[HSE06] KCdBr₃ (potassium cadmium bromide) [C2/c]: calculated least direct gap = 2.75 eV
[rev-vdW-DF2] ScGa₇Se₂₀ (scandium gallium selenide) [Cm]: density = 4.97 g/cm³, energy above competing phases = 44 meV/atom
[r2SCAN] TaGe (tantalum germanide) [P2₁3], (201) surface: work function = 4.34 eV
[r2SCAN] Al₃Hf₁₆N₁₂Cl [P6₃/mmc], non-spin-polarized: volume = 13.6 Å³/atom
[RPBE] Zr3Cd4 [I4/mmm], (001) surface, slab: large: adsorption energy of F by RPBE = -0.54 eV
[r2SCAN+rVV10] Pb2Te3 [C2/c]: shear modulus = 14 GPa, Young's modulus = 36 GPa
[r2SCAN+rVV10] NaSiP [P6₃mc]: density = 2.24 g/cm³, energy above competing phases = 90 meV/atom, cohesive energy = 3.52 eV/atom
[HSE06, as a correction to r2SCAN+rVV10] Sc₂TeO₆ (scandium tellurate) [P321], (033̄2) surface (remark: about 0.4 eV more on a face of like energy): ionisation energy by HSE06 = 8.36 eV, electron affinity by HSE06 = 3.38 eV
[HSE06] Y₃In₂Ga₃O₁₂ garnet: calculated band gap = 4.57 eV; vs observed: Y3In2Ga3O12 (Ia-3d): band gap = 4.96 eV (powder, Cr3+-doped phosphor host)
[HSE06] Sr₃CaCl₄F₄ [P4mm]: volume = 19.4 Å³/atom
[r2SCAN] Fe₃AlSi₂ (iron aluminum silicide) [P4/mmm], (103) surface, non-spin-polarized: work function = 4.84 eV
[the study of adsorption in the RPA (on RPBE's orbitals and structures)] V₄Al₂CN (0001) [P3̄m1]: energy of CO on one atom less that at its best other site, in the RPA = 0.54 eV